Compound, Case, Functional, Remark, Only stable charge state within the gap of amorphous In3GaZn2O8 [e]
substitutional Sn on an In site near the amorphous Al2O3/amorphous In3GaZn2O8 interface, 0.0 Å from interface 1 on the amorphous Al2O3 side, HSE, one site in one model; shallow levels aren't counted, 1
Ti on In's site near the interface of amorphous HfO2 on amorphous In3GaZn2O8, 3.1 Å into the amorphous In3GaZn2O8 from interface 1, HSE, one site in one model; shallow levels aren't counted, 1